First-principles data

Compound, Symmetry, System, Method, Remark, Result, observed
Na3CoO2, P42/mnm, -, HSE06, -, lattice constant a 9.363 Å; lattice constant c 4.623 Å; density 2.620 g/cm³; mean distance to the nearest neighbour 2.037 Å; shortest distance between two atoms 1.751 Å, -
Ti3Mo13, Amm2, "V substituting for Mo (site 6 of 7), 1 in 26", r2SCAN, -, lattice constant a 6.287 Å; lattice constant b 8.884 Å; lattice constant c 8.900 Å; mean distance from the doped site to its 8 nearest neighbours 2.710 Å; change in volume per atom -0.451 %, -
BaScAuSe3, "P21/m, no. 11", -, r2SCAN, -, lattice constant a 8.316 Å; lattice constant b 4.115 Å; lattice constant c 9.484 Å, -
CsRbLi2Br4, Amm2, "S substituting for Br (site 2 of 3), 1 in 16", HSE06, -, lattice constant a 7.831 Å; lattice constant b 4.431 Å; lattice constant c 15.52 Å; mean distance from the doped site to its 2 nearest neighbours 2.500 Å; change in volume per atom -0.139 %, -
MnCoGe, "P63/mmc, no. 194", "vanadium incorporated on the Ge sublattice, on 1 of 12 sublattice sites", PBEsol, doubtful, lattice constant a 4.018 Å; lattice constant c 5.001 Å; mean distance from the doped site to its 11 nearest neighbours 2.530 Å; change in volume per atom -0.579 %, -
Ga3Al3AsSb5, Pm, "Sn substituting for Ga (site 1 of 3), 1 in 6", r2SCAN, -, lattice constant a 7.534 Å; lattice constant b 4.335 Å; lattice constant c 10.57 Å; mean distance from the doped site to its 4 nearest neighbours 2.814 Å; change in volume per atom 2.587 %, -
ordered K1.5Na0.5FeO4, "P-3m1, no. 164", -, r2SCAN, -, lattice constant a 5.771 Å; lattice constant c 7.482 Å, "a = 5.827, c = 7.542 Å (glaserite type, powder X-ray diffraction)"
YTaN2, R-3m, "Lu substituting for Y, 1 in 7", r2SCAN, -, lattice constant a 3.229 Å; lattice constant c 16.05 Å; mean distance from the doped site to its 6 nearest neighbours 2.353 Å; change in volume per atom -0.605 %, -
NbCrP, "P31m, no. 157", "As incorporated on the P sublattice (next to 6 Cr and 3 Nb), on 1 of 9 sublattice sites", r2SCAN, -, lattice constant a 6.432 Å; lattice constant c 3.373 Å; mean distance from the doped site to its 9 nearest neighbours 2.510 Å; change in volume per atom 1.199 %, -
KAgF4, "I4/mcm, no. 140", "Cd incorporated on the Ag sublattice, on 1 of 4 sublattice sites", HSE06, -, lattice constant a 5.951 Å; lattice constant c 11.76 Å; change in volume per atom -0.005 %, -
NbSe2, "P63/mmc, no. 194", "Mn incorporated on the Nb sublattice (site 2 of 2), on 1 of 12 sublattice sites", rev-vdW-DF2, -, lattice constant a 3.436 Å; lattice constant c 25.01 Å; mean distance from the doped site to its 6 nearest neighbours 2.482 Å; change in volume per atom -0.609 %, -
ordered Hg0.5Zn0.5Te, "P2, no. 3", "Ag incorporated on the Hg sublattice (site 1 of 2), on 1 of 6 sublattice sites", r2SCAN, -, lattice constant a 6.337 Å; lattice constant b 6.307 Å; lattice constant c 9.959 Å; mean distance from the doped site to its 4 nearest neighbours 2.767 Å; change in volume per atom -1.181 %, -
Sc2InSe, "P63/mmc, no. 194", "Cd incorporated on the In sublattice, on 1 of 8 sublattice sites", r2SCAN, -, lattice constant a 3.688 Å; lattice constant c 15.29 Å; mean distance from the doped site to its 6 nearest neighbours 3.067 Å; change in volume per atom 0.043 %, -
Mn2FeGaC, P2/m, "B substituting for C, 1 in 6", r2SCAN, -, lattice constant a 3.749 Å; lattice constant b 4.019 Å; lattice constant c 4.018 Å; mean distance from the doped site to its 6 nearest neighbours 1.996 Å; change in volume per atom 0.736 %, -
Ta3Cu, "Pm-3n, no. 223", "Zr incorporated on the Ta sublattice, on 1 of 24 sublattice sites", r2SCAN, -, lattice constant a 5.111 Å; mean distance from the doped site to its 14 nearest neighbours 3.006 Å; change in volume per atom 0.755 %, -
ordered Ge0.4375Si0.5625, "Cm, no. 8", -, r2SCAN, -, lattice constant a 12.98 Å; lattice constant b 3.917 Å; lattice constant c 13.55 Å; β of the conventional cell 100.1 °, -